{"formula": "AuCoSe2", "sg": "R-3m", "xc": "r²SCAN", "Co 3d orbital occupancy per atom": 7.7, "occupied Co 3d band center relative to the Fermi level [eV]": -2.13, "Au 5d orbital occupancy per atom": 9.6, "occupied Au 5d band center relative to the Fermi level [eV]": -3.73, "Se 4p orbital occupancy per atom": 4.5, "occupied Se 4p band center relative to the Fermi level [eV]": -4.16}
{"formula": "C18H17N3S2", "sg": "P21", "xc": "r2SCAN+rVV10", "S 3p orbital occupancy per atom": 4.1, "barycentre of the filled part of the S 3p band referenced to the valence band edge E_v [eV]": -2.40}
{"formula": "CuGaF6", "sg": "C2/m", "xc": "r2SCAN+rVV10", "F 2p orbital occupancy per atom": 5.6, "barycentre of the filled part of the F 2p band referenced to the valence band edge E_v [eV]": -1.84}
{"formula": "Ga2PdLa8", "sg": "C2/m", "xc": "r²SCAN", "La 5d orbital occupancy per atom": 2.2, "occupied La 5d band center relative to the Fermi level [eV]": -1.26, "La 4f orbital occupancy per atom": 0.1, "occupied La 4f band center relative to the Fermi level [eV]": -0.98, "Pd 4d orbital occupancy per atom": 9.2, "occupied Pd 4d band center relative to the Fermi level [eV]": -3.51}
{"formula": "In2Pd8Hf", "sg": "C2/m", "xc": "r²SCAN", "Hf 5d orbital occupancy per atom": 2.6, "occupied Hf 5d band center relative to the Fermi level [eV]": -3.26, "Pd 4d orbital occupancy per atom": 9.3, "occupied Pd 4d band center relative to the Fermi level [eV]": -2.92, "In 5s orbital occupancy per atom": 1.1, "occupied In 5s band center relative to the Fermi level [eV]": -6.37}
{"formula": "Al8Ag", "sg": "I4/mmm", "xc": "r²SCAN", "Ag 4d orbital occupancy per atom": 9.7, "occupied Ag 4d band center relative to the Fermi level [eV]": -6.09, "Al 3p orbital occupancy per atom": 2.1, "occupied Al 3p band center relative to the Fermi level [eV]": -4.45}
{"formula": "Zn2Au4La", "sg": "I4/mmm", "xc": "r²SCAN", "Zn 3d orbital occupancy per atom": 10, "occupied Zn 3d band center relative to the Fermi level [eV]": -7.61}
{"formula": "InSmBa3S6", "sg": "R-3c", "xc": "r2SCAN+rVV10", "S 3p orbital occupancy per atom": 5.1, "barycentre of the filled part of the S 3p band referenced to the valence band edge E_v [eV]": -1.35}
{"formula": "Bi2EuO4I", "sg": "P4/mmm", "xc": "r²SCAN", "Eu 5d orbital occupancy per atom": 1.1, "barycentre of the filled part of the Eu 5d band referenced to the valence band edge E_v [eV]": -3.24, "Eu 4f orbital occupancy per atom": 6.2, "barycentre of the filled part of the Eu 4f band referenced to the valence band edge E_v [eV]": -1.04, "Bi 6s orbital occupancy per atom": 1.7, "barycentre of the filled part of the Bi 6s band referenced to the valence band edge E_v [eV]": -8.63}
{"formula": "OsLu2Ba3O9", "sg": "P-3m1", "xc": "r²SCAN", "Os 5d orbital occupancy per atom": 5.0, "occupied Os 5d band center relative to the Fermi level [eV]": -5.32, "O 2p orbital occupancy per atom": 5.0, "occupied O 2p band center relative to the Fermi level [eV]": -3.00}
{"formula": "AuPbAg2Br8", "sg": "P2/m", "xc": "r2SCAN+rVV10", "Ag 4d orbital occupancy per atom": 9.7, "occupied Ag 4d band center relative to the Fermi level [eV]": -3.24, "Pb 6s orbital occupancy per atom": 2.0, "occupied Pb 6s band center relative to the Fermi level [eV]": -7.17, "Pb 6p orbital occupancy per atom": 1.4, "Au 5d orbital occupancy per atom": 9.2}
{"formula": "AuSrBa", "sg": "Pbca", "xc": "r²SCAN", "Ba 5p orbital occupancy per atom": 6.0, "occupied Ba 5p band center relative to the Fermi level [eV]": -14.48, "Au 5d orbital occupancy per atom": 9.9, "occupied Au 5d band center relative to the Fermi level [eV]": -4.77}